Simulation summary

Task: estimate the ωB97M-V//ωB97X-D3(BJ) result for gaseous MoFCl3⁻ (anion of: trichlorofluoromolybdenum).
Answer: lowest-energy spin multiplicity 4

Q: What does ωB97M-V//ωB97X-D3(BJ) give for gaseous Mo(NtBu)H⁺ (cation of: (tert-butylimido)hydridomolybdenum)?
A: The lowest-energy spin multiplicity is 3.

Q: What does ωB97M-V//PBE0-D3(BJ) give for gaseous MoOF2?
A: The ground-state 2S+1 is 3.

Q: What does ωB97M-V//ωB97X-D3(BJ) give for gaseous Si(NSi2H6)⁻ (anion of: (disilylamido)silicon)?
A: The lowest-energy spin multiplicity is 3.

Task: estimate the ωB97M-V//ωB97X-D3(BJ) result for gaseous Co(NH2NH)(CO)3.
Answer: 2S+1 (ground state) 1

Q: What does ωB97M-V//ωB97X-D3(BJ) give for gaseous Si(NMe2)2(NEtMe)⁺ (cation of: bis(dimethylamido)(ethylmethylamido)silicon)?
A: The lowest-energy spin multiplicity is 1.

Task: estimate the ωB97M-V//ωB97X-D3(BJ) result for gaseous HfCl(OMe)⁻ (anion of: chloro(methoxo)hafnium).
Answer: lowest-energy spin multiplicity 2

Task: estimate the ωB97M-V//ωB97X-D3(BJ) result for gaseous PbBr3⁺ (rearranged, cation of: lead tribromide).
Answer: lowest-energy spin multiplicity 1

Q: What does ωB97M-V//ωB97X-D3(BJ) give for gaseous BH(PH3) (name: hydrido(phosphine)boron)?
A: The lowest-energy spin multiplicity is 3.

Q: What does ωB97M-V//ωB97X-D3(BJ) give for gaseous RhCp(PMe3)⁺ (cation of: (cyclopentadienyl)(trimethylphosphine)rhodium)?
A: The lowest-energy spin multiplicity is 2.

Task: estimate the ωB97M-V//ωB97X-D3(BJ) result for gaseous Cu(NEt2)⁺ (cation of: (diethylamido)copper).
Answer: lowest-energy spin multiplicity 2

Q: What does ωB97M-V//ωB97X-D3(BJ) give for gaseous Ru(PH3)⁻ (anion of: (phosphine)ruthenium) (remark: a ground state's spin is unsure; spin-contaminated)?
A: The lowest-energy spin multiplicity is 2.

Task: estimate the ωB97M-V//ωB97X-D3(BJ) result for gaseous BiOCl (name: chlorooxobismuth).
Answer: lowest-energy spin multiplicity 1

Task: estimate the ωB97M-V//ωB97X-D3(BJ) result for gaseous MnI(CO) (name: carbonyliodomanganese).
Answer: lowest-energy spin multiplicity 5

Task: estimate the ωB97M-V//ωB97X-D3(BJ) result for gaseous NbH3⁻ (anion of: niobium trihydride).
Answer: lowest-energy spin multiplicity 4

Task: estimate the ωB97M-V//ωB97X-D3(BJ) result for gaseous Ni(N2)⁺ (cation of: (dinitrogen)nickel).
Answer: lowest-energy spin multiplicity 2

Q: What does ωB97M-V//ωB97X-D3(BJ) give for gaseous MoMeF2⁺ (cation of: difluoro(methyl)molybdenum)?
A: The lowest-energy spin multiplicity is 3.

Q: What does ωB97M-V//PBE0-D3(BJ) give for gaseous Os(PF3)4?
A: The spin multiplicity 2S+1 of the electronic ground state is 1.

Task: estimate the ωB97M-V//ωB97X-D3(BJ) result for gaseous Ru(dmae)⁻ (anion of: (2-dimethylaminoethoxo)ruthenium).
Answer: lowest-energy spin multiplicity 5

Q: What does ωB97M-V//ωB97X-D3(BJ) give for gaseous Ir(acac)(CO)⁻ (anion of: (acetylacetonato)(carbonyl)iridium)?
A: The lowest-energy spin multiplicity is 2.

Q: What does ωB97M-V//PBE0-D3(BJ) give for gaseous Cu(dmamp)2 (dmamp: 1-dimethylamino-2-methyl-2-propoxo)?
A: The spin multiplicity 2S+1 of the electronic ground state is 2.

Task: estimate the ωB97M-V//ωB97X-D3(BJ) result for gaseous Ga(NEt2)2⁺ (cation of: bis(diethylamido)gallium).
Answer: lowest-energy spin multiplicity 1

Task: estimate the ωB97M-V//PBE0-D3(BJ) result for gaseous [Ag(NEtMe)]2.
Answer: spin multiplicity 2S+1 of the electronic ground state 1

Q: What does ωB97M-V//ωB97X-D3(BJ) give for gaseous InH2(NH3)⁻ (in loosely held pieces, anion of: amminedihydridoindium)?
A: The lowest-energy spin multiplicity is 1.

Q: What does ωB97M-V//ωB97X-D3(BJ) give for gaseous WCl3(NH2) (name: amidotrichlorotungsten)?
A: The lowest-energy spin multiplicity is 3.

Task: estimate the ωB97M-V//ωB97X-D3(BJ) result for gaseous Ti(NEtMe)2⁺ (rearranged, cation of: bis(ethylmethylamido)titanium).
Answer: lowest-energy spin multiplicity 2

Task: estimate the ωB97M-V//PBE0-D3(BJ) result for gaseous PtMe2(cod) (cod: 1,5-cyclooctadiene).
Answer: spin multiplicity 2S+1 of the electronic ground state 1

Task: estimate the ωB97M-V//ωB97X-D3(BJ) result for gaseous RuO(chd)(CO)2 (chd: 1,3-cyclohexadiene) (remark: a species has a lower, rearranged form).
Answer: 2S+1 (ground state) 1

Q: What does ωB97M-V//ωB97X-D3(BJ) give for gaseous SnH2(NMe2)⁺ (cation of: (dimethylamido)dihydridotin)?
A: The lowest-energy spin multiplicity is 1.

Task: estimate the ωB97M-V//ωB97X-D3(BJ) result for gaseous Mo(CO)3(PF3)⁻ (anion of: tricarbonyl(trifluorophosphine)molybdenum).
Answer: lowest-energy spin multiplicity 2

Task: estimate the ωB97M-V//ωB97X-D3(BJ) result for gaseous Mo(OSiH2OSiH2OSiH2OSiH2Cl)Cl4.
Answer: 2S+1 (ground state) 2

Task: estimate the ωB97M-V//ωB97X-D3(BJ) result for gaseous NbO(NH2) (name: amidooxoniobium).
Answer: lowest-energy spin multiplicity 3